DFT results

formula  symmetry  case  theory  unit cell dimension a [angstrom]  lattice parameter c [angstrom]  density [g/cm³]  mean NN distance [angstrom]  shortest Se–neighbor distance in the first coordination shell [angstrom]  d_max from Se to its first coordination shell [angstrom]
trigonal Cd₆S₂Se₃Te  P31m  uniaxially strained by +2.4% along [0001]  GGA-PBEsol  7.377  7.171  5.420  2.597  2.637  2.661